Simulation summary

Task: estimate the PBEsol result for Ti6C5 [C2/m, No. 12].
Answer: lowest optical-branch frequency at the BZ center (negative for an imaginary mode) 267.4 cm^-1, λe-ph 0.221 and electron mean free path at 300 K 12.23 nm